Computed values

| formula | symmetry | system | method | result |
|---|---|---|---|---|
| MnO4Ru | Pmmm, No. 47 | -3% (001) biaxial strain | r²SCAN | density of states within about 0.4 eV of the Fermi level 0.295 states/eV per atom; spin polarisation near the Fermi level 5.50 %; largest spin moment on one atom 2.787 μB |
| NiPd5Te6 | P-3m1, No. 164 | - | PBEsol | density of states within about 0.4 eV of the Fermi level 0.581 states/eV per atom |